Computed values

We ran revM06 on Nb1 Pb1 Rh1 (space group F-43m, No. 216) and found that its calculated band gap is 2.82 eV. When Fr2 H3 Rb1 (space group I4/mmm, No. 139) (-1% biaxial strain in the (100) plane) is calculated with revTPSS, the calculated band gap is 2.59 eV. We ran HISS+SOC on TiIr7 (space group Fm-3m) (+2% biaxial strain in the (001) plane, other dimensions held) and found that its calculated band gap is 0.00 eV. When O2 Pd1 (space group R-3m, No. 166) is calculated with LDA+U, the calculated band gap is 0.95 eV. When Ag2 O6 P1 V1 (space group C2/m, No. 12) (+2% biaxial strain in the (010) plane, other dimensions held) is calculated with hybrid DFT (HSE06), the calculated band gap is 3.37 eV. We ran M06 on MgSiO3 (space group R3c) (at 1.5 GPa) and found that its calculated band gap is 8.55 eV. When MgSiO3 (enstatite, Pbca) at ambient pressure is measured, the band gap is 8.8 eV (300 K, normal-incidence specular reflectance). We ran DFT (r2SCAN) on I3 Li2 Tl1 (space group P-4m2, No. 115) (at 2 GPa) and found that its calculated band gap is 3.08 eV. We ran GFN1-xTB (tight binding) on Ag1 Cl4 Cu3 (space group I-42m, No. 121) (-1.6% biaxial strain in the (001) plane) and found that its calculated band gap is 1.68 eV.